formula	symmetry	system	functional	remark	result	expt.
indium antimonide	P3m1	manganese substitutional on indium, 1 of 18 replaced	r²SCAN	doubtful: the moment doesn't fit the electron count, so bands are partly filled on this k-mesh	net spin moment of the cell 4.5 μB; largest spin moment on one atom 4.367 μB	-
Ge₂Ni₂Pd₄Si	Amm2	iridium substitutional on palladium (site 1 of 3), 1 of 16 replaced	r2SCAN+rVV10+SOC	-	density of states within about 0.4 eV of the Fermi level 0.303 states/eV per atom	-
Rh2Co	P-3m1	(10-10) surface, 4.6 Å film	HSE06	-	calculated band gap 0.0 eV	-
Al₂GaIn₃P₆	Cm	-	r2SCAN+D3(BJ)	doubtful: it includes the strain energy of another functional's geometry	formation energy -0.5 eV per atom	-
anti-bixbyite magnesium nitride	-	-	MS2	-	calculated widest gap near the Fermi level 1.863 eV; calculated gap between filled and empty levels 1.863 eV	band gap = 2.8 eV (anti-bixbyite)
Al₂OY₄(100) surface	I4/mmm	film thickness 4.5 Å	r2SCAN+rVV10	-	work function 2.8 eV	-
SeTeTlY(112̄0) surface	P6̄m2	film thickness 8.4 Å	HSE06	-	electron affinity 2.7 eV	-
Ta2AgAl3	P63/mmc	neutral Al-on-Ag antisite, 36-atom cell	HSE06	-	density of states within about 0.4 eV of the Fermi level 0.227 states/eV per atom	-